Simulation summary

formula; case; method; remark; harmonic wavenumber [cm-1]
hydroxylated (101) face of α-cristobalite SiO2 with 4.9 OH nm⁻² present as single silanols; "band of the Si-O stretch of OH bonded to Si (mixed with the bend of OH bonded to Si; the lower in wavenumber of 2 such; one mode per cell) at the reacting site after the step O-HfCl3* + H2O → O-HfCl2(OH)* + HCl (earlier: HfCl4 binds at O-H and loses Cl as HCl), cell area 1.6 nm²"; rev-vdW-DF2; "such values missed their lab check in r2SCAN+rVV10; the product may have lower forms"; 905